DFT results

* Sc2GeO4 (Fd-3m), 4 GPa: HSE theoretical band gap 3.15 eV
* SbPOCl8 (Pnma), at 1 GPa: HSE06+D3(BJ) theoretical band gap 3.37 eV
* Ba2CuInO3S (P4/nmm), +1.5% shear, axes [110] and [001]: GGA-PBEsol (remark: doubtful: the cells may differ in a second way, such as a distortion that only some of them made, so their differences needn't come from the stated change) theoretical band gap 0.54 eV
* LiOsF6 (R-3): LC-ωPBE theoretical band gap 9.50 eV